| Formula | Symmetry | Theory | Remark | Formation enthalpy [eV atom⁻¹] |
|---|---|---|---|---|
| ordered BaTa0.5Nb0.5O3 | #225 | SevenNet-l3i5 (machine-learned potential) | - | -2.83 |
| ordered LaPd2In0.5Al0.5 | #164 | PET-OMat-S (machine-learned potential) | - | -0.83 |
| Mg3Ir2RhGa3 | #189 | MS1 | doubtful: it includes the strain energy of another functional's geometry | -0.49 |
| CsO4I | I41/amd | WC | doubtful: it includes the strain energy of another functional's geometry | -0.58 |